First-principles data

B19 IrW in #51 was studied in HSE12+SOC, where its DOS near E_F (about ±0.2 eV) equals 0.437 states/eV per atom and its mean magnitude of the group velocity on the Fermi surface equals 6.404 10⁵ m/s.
Sc6Co2NiPt3 in I4mm was studied in r²SCAN (remark: doubtful), where its bulk elastic modulus equals 127 GPa.
Within PBE0-1/3+SOC, rhombohedral AuCsF6 in #166 is found to have an atomic volume of 19.6 A^3/atom.
tetragonal MnCrCaP2 in #119 was studied in GGA-PBEsol, where its heat of formation equals -0.78 eV/atom.
Within PET-OMat-S (machine-learned potential), tetragonal ordered CaCuSb0.25As0.75 in #107 (at p = 20 GPa) is found to have an atomic volume of 16.8 A^3/atom.
Within r2SCAN+rVV10, BeCu2SnTe4 in I-42m is found to have a heat of formation of -0.22 eV/atom.
Within optB88-vdW, trigonal ZnS in #156 (under biaxial strain of +2.4% in the (0001) plane) is found to have a calculated electronic band gap of 1.85 eV. In experiments on ZnS (sphalerite, F-43m), the band gap is 3.8 eV (p-type).
Within SevenNet-l3i5 (machine-learned potential), W2Nb2Ge3Si5 in P4mm is found to have a wavenumber of the lowest-lying optical phonon at the Brillouin zone centre (negative if imaginary) of 66.19 1/cm.
Within r²SCAN, rhombohedral ordered In0.875Al0.125P in #160 is found to have an atomic volume of 25.1 A^3/atom.
Within MACE-MPA-0+D3(BJ) (machine-learned potential), Na2YSbSe4 in P2/m (remark: without LO-TO splitting) is found to have a highest Γ-point phonon frequency of 213 1/cm.
Within r2SCAN+rVV10+SOC, trigonal Mo3NbSe2Te6 in #156 is found to have a DOS near E_F (about ±0.4 eV) of 0.227 states/eV per atom, a max. atomic spin moment m_s of 0.531 μ_B and a largest single-atom μ_orb (magnitude) of 0.005 μ_B.
scheelite VScO4 (under biaxial strain of +1% in the (110) plane) was studied in r²SCAN, where its elastic strain energy equals 1.088 meV per atom and its average in-plane normal stress (+ tensile, − compressive) equals 1.678 GPa.
Within GGA-PBEsol, monoclinic VTiGe2Si2 in #5 is found to have a heat of formation of -0.47 eV/atom.
C16 Zr2Rh was studied in GGA-PBEsol, where its atomic volume equals 19.2 A^3/atom.
Within optB86b-vdW, Ca2MgAl2Se6 in P1 is found to have a CBM effective mass of 0.32 mₑ.
orthorhombic ordered Sc0.25Ga0.25Al0.5N in #65 was studied in GGA-PBEsol (remark: without LO-TO splitting), where its highest Γ-point phonon frequency equals 734 1/cm.
tetragonal AgNi2Y3 in #123 was studied in HSE06, where its DOS near E_F (about ±0.2 eV) equals 0.534 states/eV per atom, its G_H equals 36.01 GPa, its VRH Young's modulus equals 93.65 GPa, its elastic modulus C11 equals 149.1 GPa, its elastic modulus C12 equals 36.60 GPa and its elastic modulus C13 equals 50.04 GPa.
SrNb2S6 in C2/m was studied in SevenNet-0 (machine-learned potential), where its heat of formation equals -1.07 eV/atom.
Within evGW0@r2SCAN, rhombohedral ordered Hg0.75Zn0.25S0.25Te0.75 in #160 is found to have a calculated E_g (direct) of 0.420 eV.
Within HSEsol, hexagonal PtZrGe in #187 (remark: doubtful: it includes the strain energy of another functional's geometry) is found to have a structural energy difference relative to the F-43m form of 98.00 meV per atom.
Within LDA, tetragonal SnIn2ZnN4 in #82 (remark: doubtful: the gap is so narrow that the bands may be crossed or inverted) is found to have a calculated electronic band gap of 0.02 eV.
tetragonal InSc2CuN in #123 was studied in r²SCAN (remark: without LO-TO splitting), where its highest Γ-point phonon frequency equals 460 1/cm.
Within r²SCAN, orthorhombic AcBr2I in #63 (+1% [010] uniaxial strain) is found to have an elastic strain energy of 0.187 meV per atom and a uniaxial stress σ (positive in tension) of 0.155 GPa.
Within PET-OMat-S (machine-learned potential), Pt2Ge3S2Se3 in R3m (at 0.5 GPa) is found to have an atomic volume of 19.6 A^3/atom.
Within r2SCAN+rVV10, tetragonal CuBaPF in #129 is found to have a heat of formation of -1.98 eV/atom.
Within HISS, monoclinic AuAgPt2 in #10 is found to have an atomic volume of 16.0 A^3/atom.
InSbS4 in C2/m was studied in PET-OMAD-S (machine-learned potential), where its wavenumber of the lowest-lying optical phonon at the Brillouin zone centre (negative if imaginary) equals 65.46 1/cm.
L11 CuAu was studied in r²SCAN, where its ρ equals 14.57 g/cc, its mean NN distance equals 2.670 Å, its lattice parameter a equals 2.857 Å and its mean Au-site bond distance (CN = 12) equals 2.764 Å. Measurements on CuAu (tetra-auricupride, P4/mmm) find a density of 15.03 g/cm³.
Within r²SCAN, rhombohedral Ba2CsO6At in #148 is found to have a static k value of 11.5.
Within DSH, orthorhombic ordered Sc0.875Al0.125N in #65 is found to have a calculated E_g (direct) of 1.388 eV.
NiCo in Pm-3m was studied in GW (G0W0@PBEsol), where its calculated electronic band gap equals 0.00 eV.
monoclinic RhV in #10 was studied in HLE17, where its DOS near E_F (about ±0.2 eV) equals 0.815 states/eV per atom.